Simulation summary

Within r2SCAN ΔSCF on r2SCAN+rVV10 geometries, a surface Cu atom (bonded to 9 Cu, and to S of the adsorbate; 0.1 Å above the adsorbate-free surface's top heavy atom) beside intact adsorbed H2S on bare Cu(111) (coverage 1.14 per nm²) is found to have a Cu 2p3/2 BE (vs. EF, one-point calibration to experiment) of 932.79 eV, a copper 2p3/2 core-electron binding energy shift (ΔCEBE) from the same level in the substrate of -0.02 eV, a Cu 2p3/2 XPS shift due to initial-state effects, measured from the substrate's own peak of 0.02 eV and a screening component of the substrate-referenced copper 2p3/2 binding-energy shift of -0.04 eV.